Calculated properties

Zr2NiSi2 (space group No. 139) was studied in r²SCAN, where its energy of formation equals -0.3 eV per atom.
TiMoO2(PO4)2 (space group No. 85) was studied in r²SCAN+rVV10, where its energy of formation equals -2.5 eV per atom.
RbBrCl (space group No. 139) was studied in r²SCAN+rVV10, where its energy of formation equals -1.5 eV per atom.
Be(CN)2 (space group No. 215) was studied in r²SCAN, where its energy of formation equals -0.1 eV per atom.
Within r²SCAN, PdAuBe (space group No. 123) is found to have an energy of formation of -0.3 eV per atom.
Within r²SCAN+D4, YCuOS (space group No. 67) is found to have an energy of formation of -2.2 eV per atom.
CsInSiS4 (space group No. 23) was studied in r²SCAN+rVV10, where its energy of formation equals -1.0 eV per atom.
Within r²SCAN+rVV10, Na10Ba2O7 (space group No. 164) is found to have an energy of formation of -1.7 eV per atom.
Ti2B2O (space group No. 187) was studied in r²SCAN, where its energy of formation equals -1.7 eV per atom.
Within HSE06, BaPb2F6 (space group No. 139) is found to have an energy of formation of -2.9 eV per atom.
Tl3BiSnSe4 (space group No. 156) was studied in r²SCAN, where its energy of formation equals -0.4 eV per atom.
As measured, AgI (phase not stated) has a formation enthalpy of -61.84 kJ/mol (298 K). AgI (space group Cmcm) was studied in r²SCAN+rVV10, where its energy of formation equals -0.2 eV per atom.
Within r²SCAN, Nb3B4 (space group Immm) is found to have an energy of formation of -0.8 eV per atom.
Within r²SCAN, LiMg2Sn (space group No. 139) is found to have an energy of formation of -0.2 eV per atom.
Experimentally, SnS (Pnma) has a formation enthalpy of -100 kJ/mol, or -0.518 eV/atom (298 K). Within HSE06+D3, SnS (space group No. 62) is found to have an energy of formation of -0.5 eV per atom.
Within r²SCAN+rVV10, Ba5Au4Te3 (space group No. 164) is found to have an energy of formation of -1.4 eV per atom.
K2AgAsCl6 (space group No. 225) was studied in r²SCAN+rVV10, where its energy of formation equals -1.4 eV per atom.
Within r²SCAN+rVV10, LiIn2P2 (space group No. 166) is found to have an energy of formation of -0.4 eV per atom.
Ga2SnI4 (space group No. 12) was studied in r²SCAN+rVV10, where its energy of formation equals -0.4 eV per atom.
PdPt2S6 (space group No. 164) was studied in r²SCAN+rVV10, where its energy of formation equals -0.4 eV per atom.
Within r²SCAN, Hf6RuBe22 (space group No. 225) is found to have an energy of formation of -0.2 eV per atom.
Within r²SCAN+D4, (HF)3(NF3) (space group No. 148) is found to have an energy of formation of -1.2 eV per atom.
Mo2Be2C3 (space group P63/mmc) was studied in r²SCAN, where its energy of formation equals -0.2 eV per atom.
Experimentally, AgSbSe2 (Fm-3m) has a formation enthalpy of -91 kJ/mol (298 K, EMF). Within HSE06, AgSbSe2 (space group No. 166) is found to have an energy of formation of -0.2 eV per atom.